SnSi5Ge6 (P3m1) by HSE06 => theoretical bandgap 0.15 eV
Zr2Mn3Ga (R-3m), at 5 GPa by optB88-vdW => average DOS within approximately ±0.2 eV of the Fermi level 1.072 states/eV per atom
MgYNi4 (F-43m, #216), -1% uniaxial strain along [110] by r2SCAN => ρ_calc 6.940 g/cc, mean distance to the closest neighbouring atom 2.563 Å, d_min(Mg–first shell) 2.851 Å, longest Mg–X distance (X = first-shell neighbor) 3.007 Å, average lateral strain 0.299 %
Ba6InAu (I4/mmm, #139) by WC (remark: doubtful: it includes the strain energy of another functional's geometry) => formation energy -0.26 eV atom⁻¹
Ti2RuNi2Al5 (P4/mmm, #123) by HSE06 => theoretical bandgap 0.00 eV
LaAgF4 (P4/mmm, #123) by PBEsol+U+D3(BJ) => bulk modulus B_0 83 GPa
Hf2OCl5 (I4/mmm, #139), +1% biaxial strain in the (001) plane by r2SCAN => volume per atom 27.8 Å³/atom
C5H12Cl2N4OZn (P-1, #2), at 3 GPa by r²SCAN+D3(BJ) => longest Zn–X distance (X = first-shell neighbor) 2.258 Å, volume change -13.58 %
Co2FePd (P4/nmm) by LDA => average DOS within approximately ±0.2 eV of the Fermi level 0.969 states/eV per atom, DOS spin polarization near E_F -59.92 %, Hill-averaged shear modulus G_H 87.34 GPa, Young's modulus (Voigt–Reuss–Hill average) 233.5 GPa, elastic stiffness coefficient c11 319.0 GPa, elastic stiffness coefficient c12 178.9 GPa
V6CuCo (Pm-3, #200) by r2SCAN => ρ_calc 7.076 g/cc, mean distance to the closest neighbouring atom 2.369 Å, unit cell dimension a 4.649 Å, average distance from the Cu site to its 12 nearest neighbors 2.606 Å
Y2CoIr2Ni (C2/m, #12) by LDA => average DOS within approximately ±0.2 eV of the Fermi level 0.938 states/eV per atom
Pb2HgSSe2 (Cmc21, #36) by HSE06 => average electron effective mass 0.25 m0
Li4WO5 (I4) by HSE06 => ρ_calc 5.430 g/cc, mean distance to the closest neighbouring atom 1.901 Å, unit cell dimension a 6.601 Å, c-axis length 4.093 Å, average distance from the Li site to its 6 nearest neighbors 2.122 Å
BaAsO3 (Fm-3m, #225) by PBEsol => average electron effective mass 0.24 m0
Sc4AuCu2Zn (R-3m, #166) by PET-MAD-S 1.6 (machine-learned potential) => volume per atom 18.1 Å³/atom
TaNb2W4Ru (R-3m, #166) by r2SCAN => volume per atom 16.3 Å³/atom
Sc4GaC2Bi (P-6m2, #187) by HSE06 => bulk modulus B_0 98 GPa
Hf6CoSe2 (P-62m), +1.6% uniaxial strain along [1-100] by MACE-MPA-0 (machine-learned potential) => strain energy 1.586 meV/atom, longitudinal stress in uniaxial tension (+) or compression (−) 1.701 GPa
Zr4P (Pm-3m, #221) by WC => theoretical bandgap 0.00 eV
CsLuCl2Br2 (R3m), at 0.5 GPa by AM05 => m_h* (harmonic average over directions) 2.090 m0
Rb2SrZn2S4 (C2/m, #12) by GW (G₀W₀@PBE) => theoretical minimum vertical band gap 3.683 eV
MnPd4Au (P-1, #2) by MACE-MPA-0 (machine-learned potential) => formation energy -0.19 eV atom⁻¹
Ge3Si3C8 (R3m) by r2SCAN => unit cell dimension a 3.094 Å, c-axis length 52.96 Å, ρ_calc 4.518 g/cc, mean distance to the closest neighbouring atom 1.848 Å
ScSeCl7 (P1, #1) by SG4 (remark: doubtful) => average electron effective mass 3.73 m0